Simulation summary

Formula	Symmetry	System	Functional	Result
ZrFePd4	F-43m, no. 216	-	DFT (LDA)	electronic density of states near the Fermi level (within about 0.4 eV) 1.095 states/eV per atom; electron spin polarization in an energy window around EF -60.33 %; largest atomic spin magnetic moment 3.146 Bohr magnetons
SrAg2GeSi	I4mm, no. 107	arsenic on the silicon site, substituted fraction x = 1/5	BEEF-vdW	electronic density of states near the Fermi level (within about 0.4 eV) 0.297 states/eV per atom
Ti3ZnO	Cmcm	neutral Ti vacancy (site 2 of 2), 30-atom cell	DFT-r2SCAN	electronic density of states near the Fermi level (within about 0.4 eV) 0.688 states/eV per atom
Sr2PdAg3Sb4	P-4m2, no. 115	-	DFT-HSE06	electronic density of states near the Fermi level (within about 0.4 eV) 0.294 states/eV per atom